DFT results

- ZrTa$_{2}$C$_{2}$ (R$\bar{3}$m): DFT (r2SCAN) calculated density 11.75 g cm⁻³, ΔE vs. competing phases -9 meV per atom, atomization energy per atom 8.16 eV per atom, electronic density of states at the Fermi level N(E$_{F}$) 0.19 per eV per atom
- Hf$_{8}$C$_{5}$ (R$\bar{3}$m): DFT (r2SCAN) calculated density 12.48 g cm⁻³, ΔE vs. competing phases 26 meV per atom, atomization energy per atom 7.71 eV per atom, electronic density of states at the Fermi level N(E$_{F}$) 0.30 per eV per atom
- BaSr$_{2}$Y$_{6}$O$_{12}$ (P$\bar{6}$): DFT (r2SCAN) calculated density 5.47 g cm⁻³, ΔE vs. competing phases 16 meV per atom, atomization energy per atom 6.66 eV per atom
- Cd3BeS4 (P-43m): DFT (r2SCAN) calculated density 4.45 g cm⁻³, ΔE vs. competing phases 51 meV per atom, atomization energy per atom 3.21 eV per atom
- Y$_{4}$AsTe$_{3}$ (Cmmm): DFT (r2SCAN) calculated density 5.97 g cm⁻³, ΔE vs. competing phases 18 meV per atom, atomization energy per atom 4.92 eV per atom, electronic density of states at the Fermi level N(E$_{F}$) 0.42 per eV per atom
- lanthanum nitride (LaN) (R3m): DFT (r2SCAN) calculated density 6.77 g cm⁻³, atomization energy per atom 5.89 eV per atom [measured: LaN (Fm-3m): density 6.85 g/cm³, cohesive energy 1205 kJ/mol (heats of formation)]
- Mn$_{2}$ScO$_{6}$ (P4$_{2}$/mnm): DFT (r2SCAN) calculated density 4.58 g cm⁻³, ΔE vs. competing phases 155 meV per atom, atomization energy per atom 5.33 eV per atom
- Ba$_{3}$SnN (P4/mmm): hybrid DFT (HSE06) calculated density 5.34 g cm⁻³, ΔE vs. competing phases 94 meV per atom